- Ga3V12P [Pmmm]: DFT (r2SCAN) nearest neighbours (V–V) 2.28 Å, nearest neighbours (V–P) 2.55 Å, nearest neighbours (V–Ga) 2.65 Å
- CsTaAs2O8 [C2/m]: r²SCAN + SOC r2SCAN gap with the coupling 3.70 eV
- CuIr5La8 [I-4]: DFT (r2SCAN) electrons per atom (filled shells, La 5d) 2.1, band centre from the Fermi level (filled shells, La 5d) -2.50 eV, electrons per atom (filled shells, La 4f) 0.2, band centre from the Fermi level (filled shells, La 4f) -2.13 eV, electrons per atom (filled shells, Ir 5d) 8.1, band centre from the Fermi level (filled shells, Ir 5d) -2.47 eV
- Sn3Au2Ba3 [Cmcm]: DFT (r2SCAN) resistivity times mean free path along worst axis 63.3 ×10⁻¹⁶ Ω m²
- Hf3Sc [Pmmn]: DFT (r2SCAN) energy of formation 0.01 eV/atom
- SrNi2P4 [Fddd]: DFT (r2SCAN) unscreened plasma energy of free electrons 2.88 eV, least unscreened plasma energy over polarisations 2.47 eV, lowest plasmon 17.70 eV, sunlight absorbed by an opaque piece 55 %, daylight through a 10 nm film 34 %, width of hyperbolic range 0.00 eV
- SnZn4Ca2Ge3 [P-4m2]: DFT (r2SCAN) electrons per atom (filled shells, Zn 3d) 10, band centre from the Fermi level (filled shells, Zn 3d) -8.09 eV, electrons per atom (filled shells, Sn 5s) 1.6, band centre from the Fermi level (filled shells, Sn 5s) -7.76 eV, electrons per atom (filled shells, Sn 5p) 3.4, band centre from the Fermi level (filled shells, Sn 5p) -3.66 eV
- PuZnRbTe3 [Cmcm]: r²SCAN+rVV10 mean Bader basin volume (Rb) 29.3 Å³, mean Bader basin volume (Zn) 16.7 Å³, mean Bader basin volume (Pu) 22.8 Å³, mean Bader basin volume (Te) 46.7 Å³